Simulation summary

When BaSr2NiO4 [C2/c] (at 2.5 GPa) is calculated with hybrid DFT (HSE06), the magnetic moment is 0.2 μB/atom. We ran DFT (LDA) on 2H-VTe₂ and found that its magnetic moment is 0.2 μB/atom. When RbOsF6 [R-3] (on the lattice of KOsF6) is calculated with DFT (PBEsol), the magnetic moment is 0.4 μB/atom. When SrEuAu2P2 [Imm2] is calculated with PBEsol+U+SOC, the magnetic moment is 1.2 μB/atom.